WC predicts that W$_{2}$MoO$_{9}$ (Cmmm, no. 65) (remark: doubtful: the gap is so narrow that the bands may be inverted) has a mean electron effective mass of 0.22 electron masses.

DFT (PBEsol) predicts that a free-standing 2D crystal of SnPtS$_{4}$ has a mean electron effective mass of 0.50 electron masses.

RPBE gives In3GaAl2N6 (P3m1) a mean electron effective mass of 0.11 electron masses.

PBE+D3(BJ) gives ice VIII (water) (+5.4% shear strain between [110] and [001]) a mean electron effective mass of 0.46 electron masses.

mBJ gives Ga$_{2}$Al$_{2}$SnO$_{8}$ (C2/m, no. 12) (+3% uniaxial strain along [001], other dimensions held) a mean electron effective mass of 0.42 electron masses.

rev-vdW-DF2 gives Mo2STe3 (Imm2) (+0.5% biaxial strain in the (010) plane) a mean electron effective mass of 0.66 electron masses.

DFT (PBEsol) gives SrPbSn2O6 (I-42m) a mean electron effective mass of 0.43 electron masses.

DFT (PBEsol) gives a free-standing 2D crystal of aluminum monoselenide (on the lattice of GaSe) a mean electron effective mass of 0.49 electron masses.

As measured, unstrained TiO2 (anatase, I41/amd) has an electron mass of 1 m_e (single crystal). mBJ predicts that titanium dioxide (P3$_{1}$21, no. 152) (-0.5% uniaxial strain along [11-20]) has a mean electron effective mass of 1.38 electron masses.

DFT (PBE) gives Li$_{2}$ZrMoO$_{6}$ (R3, no. 146) a mean electron effective mass of 2.80 electron masses.

DFT (PBEsol) predicts that HfSnO$_{4}$ (P2$_{1}$/m, no. 11) has a mean electron effective mass of 0.41 electron masses.

LDA+U predicts that lead scandium tantalate (Amm2, no. 38) (remark: doubtful) has a mean electron effective mass of 1.29 electron masses.

DFT (PBEsol) predicts that alumotantite (aluminum tantalate) (+2% uniaxial strain along [010], other dimensions held) has a mean electron effective mass of 0.87 electron masses.

DFT (r2SCAN) predicts that SrPbTi$_{2}$O$_{6}$ (P4/mmm, no. 123) (-0.75% biaxial strain in the (001) plane) (remark: doubtful) has a mean electron effective mass of 0.67 electron masses.

DFT (PBEsol) predicts that SnWO$_{5}$ (Pm, no. 6) (-1.6% biaxial strain in the (001) plane) (remark: doubtful) has a mean electron effective mass of 0.72 electron masses.

LAK gives Ruddlesden–Popper Sr$_{3}$Ti$_{2}$O$_{7}$ (I4/mmm, no. 139) (-0.8% uniaxial strain along [110]) a mean electron effective mass of 0.69 electron masses.

PBE+D3(BJ) predicts that ordered In$_{0.25}$Ga$_{0.75}$S (P3m1, no. 156) has a mean electron effective mass of 0.18 electron masses.

DFT (PBE) gives Mg2SnGeO6 (R3) a mean electron effective mass of 0.30 electron masses.

WC predicts that Ge$_{2}$CO$_{6}$ (C2, no. 5) (+3% shear strain between [010] and [100]) has a mean electron effective mass of 0.56 electron masses.

DFT (PBE) gives Pb$_{3}$Ti$_{2}$SnO$_{9}$ (Cm, no. 8) (+1.5% biaxial strain in the (001) plane) a mean electron effective mass of 0.97 electron masses.

DFT (PBEsol) gives Ga2AlAs3 (P3m1) a mean electron effective mass of 0.05 electron masses.

DFT (PBE) gives ordered GeS$_{0.5}$Se$_{0.5}$ (P2$_{1}$/m, no. 11) (+4.5% shear strain between [100] and [010]) a mean electron effective mass of 0.24 electron masses.

RPBE gives KBiHf2O6 (Pmm2) (+3% uniaxial strain along [010]) (remark: doubtful) a mean electron effective mass of 1.26 electron masses.

r2SCAN+D3(BJ)-ATM predicts that YInAlGaO6 (R3) (-0.5% biaxial strain in the (0001) plane) has a mean electron effective mass of 0.36 electron masses.